DFT results

cubic GaI (Fm-3m, No. 225) by r²SCAN => magnetic moment 0.0 μB/atom
orthorhombic FeF2 (Pbca, No. 61) by r2SCAN+U => magnetic moment 0.0 μB/atom; vs experiment: FeF2 (amorphous): saturation moment per atom 1.3 μB (film, approximate; saturated at high field, below 21 K, magnetization)
Y2Pt2Sn (P4/mbm) by r²SCAN => magnetic moment 0.0 μB/atom
rhombohedral Ti6Ni7 (R-3m, No. 166) by r²SCAN => magnetic moment 0.0 μB/atom
RbLiBr2 (Cmcm) by r2SCAN+rVV10 => magnetic moment 0.0 μB/atom
cubic Sc3WO6 (Ia-3, No. 206) by r²SCAN => magnetic moment 0.0 μB/atom
cubic LaMn3Cr4O12 (Im-3, No. 204) by HSE => magnetic moment 0.0 μB/atom
hexagonal Ca3CuSi5 (P-62m, No. 189) by r²SCAN => magnetic moment 0.0 μB/atom